Simulation summary

- HCl adsorbed on bare θ-TaN(0001), ending in Ta, non-dissociative adsorption, θ = 1.12 nm⁻²: rev-vdW-DF2 (remark: the surface is metastable, as it has a lower form; at best metastable, as a reacted form is lower in r2SCAN+rVV10) min. d(Cl–Ta), adsorbate Cl to surface Ta 2.65 Å
- AlCl3 adsorbed on bare TaC(100), coverage 0.78 per nm², intact: r2SCAN+rVV10 min. d(Cl–Ta), adsorbate Cl to surface Ta 2.67 Å, min. d(Al–C), adsorbate Al to surface C 1.96 Å, largest-magnitude change in Al-Cl bond length on adsorption (signed) 0.127 Å
- CH<sub>3</sub>Cl adsorbed on the Si-terminated TaSi<sub>2</sub>(10-12) surface: rev-vdW-DF2 minimum bond length from adsorbed-species chlorine to surface tantalum 2.79 Å, longest intra-adsorbate C-H bond length 1.10 Å, d(C–Cl) in the adsorbate 1.81 Å